crystal	symmetry	case	method	WF [eV]
(110)-oriented TeSe surface	P4/mmm	17.2 Å film	PBEsol	4.68
(11-20)-oriented MoWB4 surface	R3m	4.5 Å film	PBE	5.06
FeTaSe4	Cm	sheet, 1 layer	r²SCAN+rVV10	5.02
CuCa2O2Br2	I4/mmm	two-dimensional structure, 1 layer	RPBE	5.38